hybrid DFT (HSE06) predicts that ordered CoSi0.5Ge0.5 [P21, monoclinic] has an average volume per atom of 11.1 Å3/atom. DFT (r2SCAN) gives Zr2MnIr2RhAl2 [P-4m2, tetragonal] an average volume per atom of 15.3 Å3/atom.